Relaxed structures from a DFT study of the reaction Ta-N + H2S → Ta-SH + H-N of one molecule with one Ta-N bond in amorphous Ta3N5

They can include metastable forms, forms that only their symmetry keeps from distorting, and reference structures, such as a clean host or a free molecule. Many lattices were held, and may come from another functional. Learned potentials proposed many of the starting structures, and made any amorphous part.

A cell of the film with the gas or its products, at a minimum along the reaction's path (2 H, 70 N, 1 S and 42 Ta atoms), relaxed in r2SCAN+rVV10:
115
Lattice="11.1977 0.3115 -0.0733 0.3127 11.1717 0.2316 -0.0742 0.232 11.2453" pbc="T T T"
N 5.848 2.738 0.269
Ta 9.059 6.086 0.288
Ta 3.96 8.361 0.333
N 0.767 2.715 0.581
Ta 3.348 5.04 0.603
N 7.187 5.255 0.588
Ta 7.993 0.342 0.714
N 6.845 10.157 1.017
N 10.866 7.118 1.064
Ta 11.481 11.063 1.096
N 1.596 0.471 1.178
N 8.17 7.548 1.407
N 9.801 1.197 1.485
N 3.821 6.642 1.507
Ta 2.351 2.295 1.926
Ta 10.405 3.511 1.898
N 3.773 3.691 1.883
Ta 9.656 8.644 2.034
Ta 5.549 2.566 2.13
Ta 5.209 10.493 2.079
N 4.08 1.101 2.213
N 0.534 9.147 2.234
N 7.222 1.358 2.294
N 3.755 9.089 2.285
N 9.349 5.148 2.367
N 0.859 4.183 2.696
Ta 7.491 5.897 2.773
N 6.474 4.192 2.884
Ta 0.411 6.074 3.092
N 9.1 10.187 3.123
Ta 8.989 1.044 3.41
Ta 2.056 9.133 3.43
N 6.209 7.37 3.464
N 10.409 2.519 3.565
Ta 4.258 6.821 3.56
N 2.009 7.093 3.748
N 9.865 7.579 3.692
N 2.177 2.083 3.807
N 5.473 10.482 4.058
Ta 3.635 0.834 4.315
N 4.31 5.147 4.37
N 2.458 10.644 4.636
N 5.216 2.212 4.651
Ta 0.603 3.376 4.738
N 8.099 2.244 4.772
Ta 6.721 3.616 4.756
N 7.764 5.441 4.866
Ta 6.068 8.871 4.863
Ta 9.729 9.271 4.92
N 0.291 5.529 4.953
N 0.653 8.917 5.078
N 4.245 8.087 5.159
N 10.181 11.331 5.306
Ta 9.529 5.908 5.625
N 7.962 9.169 5.707
N 10.179 4.059 5.897
N 2.107 3.641 5.955
Ta 1.275 7.209 5.953
Ta 0.88 10.786 5.964
N 0.461 1.625 6.123
Ta 3.747 4.673 6.143
Ta 9.482 2.224 6.196
N 3.4 1.034 6.337
N 10.371 7.783 6.404
N 5.717 4.023 6.493
Ta 5.027 1.99 6.749
N 3.082 6.335 6.674
N 6.573 0.74 6.825
N 5.622 9.265 6.867
N 8.131 3.198 7.342
Ta 4.205 7.924 7.278
N 2.212 8.499 7.325
Ta 2.014 2.195 7.356
Ta 7.255 10.071 7.424
Ta 7.006 5.144 7.526
N 8.795 5.976 7.461
N 9.127 0.828 7.825
N 0.522 10.405 7.825
N 3.662 3.296 7.923
S 0.785 5.585 7.886
N 5.74 6.575 8.075
Ta 9.745 7.615 8.318
Ta 7.525 1.757 8.451
N 8.832 9.306 8.529
H 1.871 5.916 8.6
N 2.49 0.406 8.766
N 5.439 1.626 8.863
N 0.825 2.601 9.043
Ta 1.965 9.474 8.972
N 4.022 9.134 9.095
Ta 10.289 10.604 9.128
H 9.708 5.605 9.183
N 11.244 8.663 9.227
N 6.835 4.305 9.296
N 6.605 10.211 9.397
Ta 4.689 10.907 9.59
Ta 4.542 3.206 9.778
N 10.267 6.127 9.893
N 8.052 7.25 9.95
Ta 6.104 6.385 10.153
Ta 1.649 1.299 10.333
Ta 0.176 3.966 10.316
N 7.962 1.73 10.416
N 4.468 5.227 10.351
N 0.559 10.927 10.472
Ta 0.653 7.094 10.743
Ta 7.523 9.114 10.719
N 3.185 2.47 10.806
N 2.148 8.31 10.764
Ta 7.507 3.69 10.943
N 1.537 5.342 10.874
N 5.709 8.028 11.02
N 9.487 4.175 11.214
N 9.325 10.125 11.367
N 4.257 10.632 11.41

A cell of the film after the reaction (2 H, 70 N, 1 S and 42 Ta atoms), relaxed in r2SCAN+rVV10:
115
Lattice="11.1977 0.3115 -0.0733 0.3127 11.1717 0.2316 -0.0742 0.232 11.2453" pbc="T T T"
Ta 9.098 6.088 0.245
N 9.396 9.92 0.16
N 5.862 2.748 0.28
Ta 3.957 8.391 0.311
N 0.746 2.67 0.563
N 7.179 5.271 0.566
Ta 7.972 0.368 0.696
Ta 3.383 5.068 0.65
N 10.824 7.131 0.976
N 6.83 10.18 0.989
Ta 11.457 11.058 1.086
N 1.575 0.46 1.197
N 8.149 7.548 1.377
N 9.778 1.188 1.496
N 3.89 6.69 1.494
Ta 2.349 2.297 1.925
Ta 10.407 3.503 1.888
N 3.777 3.679 1.89
Ta 9.635 8.625 1.979
Ta 5.215 10.504 2.082
N 4.074 1.103 2.219
Ta 5.554 2.567 2.15
N 0.508 9.151 2.216
N 7.206 1.336 2.305
N 9.346 5.154 2.31
N 3.755 9.109 2.277
N 0.829 4.17 2.714
Ta 7.503 5.905 2.739
N 6.481 4.194 2.888
Ta 0.402 6.086 3.09
N 9.072 10.148 3.156
Ta 8.982 1.03 3.408
Ta 2.046 9.152 3.389
Ta 4.25 6.86 3.543
N 6.223 7.373 3.47
N 10.389 2.529 3.576
N 2.002 7.121 3.667
N 9.881 7.572 3.681
N 2.184 2.102 3.816
N 5.49 10.488 4.059
Ta 3.645 0.84 4.321
N 4.215 5.162 4.3
N 5.219 2.233 4.645
N 2.46 10.645 4.63
Ta 0.615 3.377 4.726
N 8.1 2.224 4.765
Ta 6.769 3.638 4.758
N 7.823 5.434 4.812
Ta 6.089 8.871 4.857
Ta 9.715 9.274 4.876
N 0.338 5.543 4.97
N 0.638 8.913 5.042
N 4.265 8.106 5.154
N 10.193 11.327 5.296
Ta 9.562 5.894 5.647
N 7.991 9.13 5.761
N 10.201 4.061 5.925
N 2.065 3.67 6.014
Ta 1.222 7.27 5.989
Ta 0.888 10.783 5.958
N 0.475 1.61 6.114
Ta 3.717 4.706 6.083
Ta 9.491 2.224 6.177
N 3.41 1.049 6.335
N 5.69 4.091 6.435
N 10.457 7.71 6.511
N 3.049 6.37 6.615
Ta 5.018 2.031 6.737
N 6.561 0.761 6.821
N 5.605 9.286 6.858
N 8.089 3.221 7.282
Ta 4.187 7.946 7.258
N 2.206 8.563 7.294
Ta 2.008 2.198 7.369
N 8.735 6.02 7.437
Ta 7.221 10.097 7.428
Ta 6.962 5.168 7.529
N 9.13 0.867 7.807
N 0.499 10.421 7.82
N 3.681 3.305 7.915
N 5.699 6.593 8.07
Ta 7.522 1.792 8.425
Ta 9.604 7.676 8.368
S 1.248 5.62 8.472
H 2.552 5.348 8.637
N 8.759 9.381 8.634
N 2.455 0.417 8.76
N 5.443 1.646 8.861
N 0.811 2.604 9.037
Ta 1.959 9.514 8.973
H 9.687 5.545 9.079
N 4 9.175 9.088
Ta 10.297 10.639 9.121
N 11.177 8.665 9.19
N 6.813 4.307 9.287
N 6.547 10.234 9.385
Ta 4.656 10.959 9.596
Ta 4.547 3.208 9.787
N 10.216 6.117 9.774
N 8.017 7.268 9.927
Ta 6.073 6.392 10.162
Ta 0.205 4.003 10.3
N 4.425 5.235 10.319
Ta 1.618 1.324 10.358
N 7.975 1.75 10.394
N 0.569 10.91 10.462
Ta 0.703 7.063 10.637
N 2.136 8.321 10.741
Ta 7.501 9.142 10.682
N 3.202 2.421 10.801
Ta 7.509 3.706 10.93
N 5.696 8.057 10.988
N 9.501 4.201 11.184
N 1.505 5.317 11.171
N 4.241 10.651 11.417
